First-principles data

rhombohedral Sb2Te2Se (0001)/tetragonal GeO2 (100) junction
functional: r²SCAN+rVV10
interface separation energy: 0.235 J m-2
d_min (film–substrate): 3.17 Å
interface dipole: -0.669 eV

SnSe2 on PdS2
functional: r²SCAN+rVV10 with HSE06 band edges
remark: this method failed a lab check: barrier for holes
VBM of PdS2 relative to SnSe2: 0.268 eV

cubic Al (100) deposited on cubic CsPbCl3 (100)
functional: r²SCAN+rVV10 with HSE06 band edges
remark: this method failed a lab check: a barrier's change between two metals on one substrate
hole injection barrier: 0.795 eV

cubic PbSe (100)/rhombohedral Ca2AsI (10-14) junction, fit 2
functional: r²SCAN+rVV10
interface separation energy: 0.973 J m-2
d_min (film–substrate): 2.85 Å
interface dipole: 0.617 eV

tetragonal In (101)/hexagonal MoS2 (0001) junction
functional: r²SCAN+rVV10
d_min (film–substrate): 3.01 Å
interface dipole: -0.754 eV

Na on SiGe (100)
functional: DFT-r2SCAN
energy per unit interface area: -0.0790 J m-2

Pm-3m BaSnO3(100) on I4/mmm Ca4As2O(001)
functional: r²SCAN+rVV10 with HSE06 band edges
VBM of BaSnO3 relative to Ca4As2O: -3.05 eV
CBM of BaSnO3 relative to Ca4As2O: -2.32 eV

cubic TiN (100) deposited on rhombohedral GeTe (11-20)
functional: r²SCAN+rVV10 with HSE06 band edges
remark: this method failed a lab check: a barrier's change between two metals on one substrate
electron injection barrier: 0.260 eV

Ni(001) on La2O3(0001) (A-type sesquioxide structure)
functional: r²SCAN+rVV10 with HSE06 band edges
electron injection barrier: 1.77 eV

cubic Na (111)/hexagonal MoSe2 (0001) junction
functional: r²SCAN+rVV10
d_min (film–substrate): 2.93 Å
interface dipole: -1.74 eV

ZrCuGeSi (P4/nmm)
functional: DFT-r2SCAN
magnetization M: 0.00 μB/atom

Mn5Ni8Sn3 (R-3m)
functional: DFT-r2SCAN
volumetric mass density: 8.55 g/cm3
formation energy with respect to competing phases: 22 meV per atom
cohesion energy: 4.19 eV/atom
Fermi-level density of states: 0.56 per eV per atom

cubic Pt (111)/hexagonal Pd2Si (0001) junction, fit 2
functional: r²SCAN+rVV10
interface separation energy: 3.59 J m-2
d_min (film–substrate): 2.34 Å
contact potential difference Φ(Pt) − Φ(Pd2Si): 1.31 eV

rhombohedral SrCN2 (01-12) deposited on cubic PbTiO3 (110), fit 2
functional: r²SCAN+rVV10 with HSE06 band edges
VBM of SrCN2 relative to PbTiO3: 0.0764 eV
CBM of SrCN2 relative to PbTiO3: 1.78 eV

tetragonal Bi2O2Se (103)/tetragonal Ga2AsP (100) [zincblende (110)] junction
functional: r²SCAN+rVV10
interface separation energy: 0.816 J m-2
d_min (film–substrate): 1.65 Å
interface dipole: -0.711 eV

cubic Au (111)/cubic Rb2S (110) junction, fit 2
functional: r²SCAN+rVV10
d_min (film–substrate): 2.50 Å
interface dipole: 2.84 eV

cubic PbSe (110) deposited on cubic La2Zr2O7 (110)
functional: r²SCAN+rVV10 with HSE06 band edges
VBM of PbSe relative to La2Zr2O7: 2.60 eV
CBM of PbSe relative to La2Zr2O7: -2.64 eV

cubic K2Pt (111) deposited on rhombohedral Al2O3 (01-12)
functional: r²SCAN+rVV10 with HSE06 band edges
VBM of K2Pt relative to Al2O3: 2.53 eV
CBM of K2Pt relative to Al2O3: -3.84 eV

Pmc21 AlGaN2(010) [wurtzite (10-10)] on I41/amd YVO4(110)
functional: r²SCAN+rVV10 with HSE06 band edges
VBM of AlGaN2 relative to YVO4: 2.34 eV
CBM of AlGaN2 relative to YVO4: 2.27 eV

P-3m1 Sc2C(01-11) on P-421m BaS3(100)
functional: r²SCAN+rVV10
remark: this method failed a lab check: work of separation
interface separation energy: 2.99 J m-2

P-3m1 Li2CeP2(10-11) on Pnnm In4Se3(100)
functional: r²SCAN+rVV10
interface separation energy: 0.829 J m-2
d_min (film–substrate): 2.50 Å
interface dipole: -1.32 eV

I41/amd Sn(110) on I4/mcm FeSn2(101)
functional: r²SCAN+rVV10
interface separation energy: 1.39 J m-2
d_min (film–substrate): 2.67 Å
contact potential difference Φ(Sn) − Φ(FeSn2): 0.209 eV

hexagonal NbSe2 (0001)/monoclinic Bi2O3 (010) junction
functional: r²SCAN+rVV10
d_min (film–substrate): 3.00 Å
interface dipole: 0.627 eV

HfZr5C5 (C2/m)
functional: DFT-r2SCAN
E_f: -0.94 eV/atom

Ibam Ba2ZnAs2(010) on I41/a HfGeO4(001)
functional: r²SCAN+rVV10 with HSE06 band edges
VBM of Ba2ZnAs2 relative to HfGeO4: 4.81 eV
CBM of Ba2ZnAs2 relative to HfGeO4: -0.315 eV

Im-3m Ra(110) on Pm-3m MgPd(110)
functional: r²SCAN+rVV10
interface separation energy: 1.37 J m-2
d_min (film–substrate): 3.08 Å
contact potential difference Φ(Ra) − Φ(MgPd): -1.83 eV

trigonal Ni2In3 (01-11)/orthorhombic Zn2SnO4 (100) [spinel (110)] junction
functional: r²SCAN+rVV10
remark: this method failed a lab check: work of separation
interface separation energy: 1.40 J m-2

cubic AlP (100) deposited on TiO2 (112) [I4_1/amd]
functional: r²SCAN+rVV10 with HSE06 band edges
VBM of AlP relative to TiO2: 2.43 eV
CBM of AlP relative to TiO2: 1.10 eV

Fm-3m Pt(100) on Pnma PtSi(011)
functional: r²SCAN+rVV10
interface separation energy: 4.18 J m-2
d_min (film–substrate): 2.25 Å
contact potential difference Φ(Pt) − Φ(PtSi): 0.821 eV

PbZr0.75Sn0.25O3/KTaO3 heterojunction on a (001) LaScO3 substrate
functional: a dielectric-dependent hybrid with spin–orbit coupling
remark: this method failed a lab check: barrier for electrons
CBM of KTaO3 relative to PbZr0.75Sn0.25O3: -0.570 eV

cubic CaSe (100)/tetragonal BiOF (001) junction
functional: r²SCAN+rVV10
interface separation energy: 0.602 J m-2
d_min (film–substrate): 2.36 Å
interface dipole: 0.529 eV

a-SiO2/(Mo,Zr)O_x/a-HfO2 (Mo:Zr = 50:50 in the interlayer)
functional: DFT-r2SCAN
remark: a learned potential made the glass
shift in threshold voltage: -0.153 V
additional thickness: 3.55 Å
per-cation energy referenced to the corresponding crystalline oxide: 0.061 eV